{"compound": "interstitial H near the interface of nitrided SiO2 on Si(110)", "system": "9.4 Å deep in the Si from interface 1, bonds to 2 Si at charge +1 vs. 1 Si at charge -1", "method": "HSE", "remark": "one site in one model; a metastable level; its depth differs with its charge; this method missed its lab check", "defect level (0/-1) above E_V of silicon [eV]": 0.69, "separation of the Si conduction-band bottom from the 0/-1 charge-state transition level, E_CBM − ε [eV]": 0.44, "thermodynamic charge-state transition energy (0/-1) measured from the valence band top of amorphous SiO2 [eV]": 4.16, "trap depth below the conduction band of amorphous SiO2, 0/-1 transition [eV]": 3.31}